compound	symmetry	functional	lattice thermal conductivity in its best direction at 300 K by the Boltzmann equation in r2SCAN [W/(m K)]
AgAl5Te8	No. 111	r2SCAN+rVV10	3.52
zinc-blende Ge0.5Si0.5	-	r2SCAN	135.14
La2O(CN2)2	C2/c	r2SCAN	3.75
Ba3Hf2O7	No. 139	r2SCAN	5.10
wurtzite-derived Mg2SbN3	No. 36	r2SCAN	47.82
AgBS2	No. 122	r2SCAN	2.92
Zr3GeO8	No. 121	r2SCAN	4.92
Zn3Hf2O7	No. 36	r2SCAN	3.47